First-principles data

* a-InGaZnO4 (cooling rate 3 K/ps), O atom (bonded to 2 In and 1 Ga; 2.42 Å from the defect) at interstitial H (charge +1; as a hydroxyl; nearest metals In at 2.5 Å, In at 2.7 Å, In at 2.7 Å, Zn at 2.7 Å and Ga at 2.7 Å): HSE06 on r2SCAN geometries (remark: such values missed their lab check; a learned potential made the glass) quadrupole coupling C_Q of ¹⁷O 5.28 MHz
* interstitial O in a non-crystalline In-Ga-Zn mixed oxide (In:Ga:Zn = 10:1:1 by moles of metal), charge -2, as an oxide ion, with O bonded to Ga at 1.98 Å, In at 2.09 Å, In at 2.19 Å, In at 2.54 Å: r²SCAN (remark: a learned potential made the glass) highest harmonic wavenumber of the defect's atoms, with the host held 564 cm-1, Bader charge of that O -1.31 e
* theta-alumina [C2/m, No. 12], migration of the Ge_Al–v_Al pair, path: the lowest for long-range travel along one line, charge -2: HSE06 (remark: not checked against measurements) lowest principal value of the saddle's elastic dipole less the ground state's orientation average (positive if it expands the crystal) -8.2 eV, middle principal value of the saddle's elastic dipole less the ground state's orientation average (positive if it expands the crystal) -5.1 eV, highest principal value of the saddle's elastic dipole less the ground state's orientation average (positive if it expands the crystal) 7.4 eV
* adsorbed CH2C on Ni(111): rev-vdW-DF2 net Bader charge on the adsorbate -0.41 e, work function change on adsorption (one adsorbate per 0.85 nm²) -0.34 eV, highest harmonic wavenumber of the adsorbate 3072 cm-1